DFT results

Crystal  Space group  System  Theory  Average volume per atom [Å³ per atom]
tetragonal NaCuVO₄  P4₃22  -  PBE+U  11.2
monoclinic PdNiSi₂  P2₁/m  +1.5% isotropic strain within the (001) plane  PBEsol  13.5